According to transition-state theory on ωB97M-V//r²SCAN+rVV10, the reaction Mo(CO)6 → Mo(CO)5* + CO at a full inhibitor layer of 2,2,6,6-tetramethyl-3,5-heptanedione (enol) (bound by Hthd + OH* → C11H19O2* + H2O; 1.4 per nm²), less one molecule per cell, on amorphous SiO2 surface bearing 4.1 OH groups per nm² (surface cell area 1.45 nm², p = 10 Pa) (remark: not checked against measurements; from a constrained structure, not a true saddle; one patch of a glass that a learned potential made; the slab has a lower form; with estimated vibrations) has an Ea(from adsorbed state, 250 °C) in the Arrhenius rate law of 1.49 eV, a log10 of the rate constant from the adsorbed state in s⁻¹ at 250 °C of -2.3, a log10 of the back-reaction rate constant in s⁻¹ at 250 °C of 4.4 and a lg of the reactive collision probability at the surface at 250 °C of -11.2.